Task: estimate the PET-OMat-S (machine-learned potential) result for Mg<sub>5</sub>STe<sub>4</sub> (space group No. 160).
Answer: formation energy -0.9 eV atom⁻¹

Task: estimate the GGA-PBEsol result for AuGaTe2 (space group P4/nmm).
Answer: near-Fermi-level density of states (DOS, window half-width ≈ 0.4 eV) 0.425 states/eV per atom

Task: estimate the DFT-LDA result for Al<sub>3</sub>P<sub>2</sub>As (space group No. 119) (remark: doubtful).
Answer: effective mass of electrons 0.32 m0

Q: What does GGA-PBE give for YCo3AlSi (space group P63/mmc) (remark: doubtful)?
A: The near-Fermi-level density of states (DOS, window half-width ≈ 0.4 eV) is 0.815 states/eV per atom.